ωB97X-D3(BJ) predicts that gaseous MeN=CH2 (name: N-methylmethanimine) has a stockholder (Hirshfeld) charge on the CH2 group of 0.11 e, a charge on the N atom from Hirshfeld population analysis (HPA) of -0.20 e and a stockholder (Hirshfeld) charge on the CH3 group of 0.09 e.
ωB97X-D3(BJ) predicts that gaseous CH2Ph⁺ (singlet, cation of: benzyl radical) has a stockholder (Hirshfeld) charge on the CH2 group of 0.35 e, a Hirshfeld charge q of the C atom without C–H bonds of 0.00 e, a least positive Hirshfeld partial charge among the CH groups of 0.08 e and a highest sum of Hirshfeld atomic charges within one CH group of 0.19 e.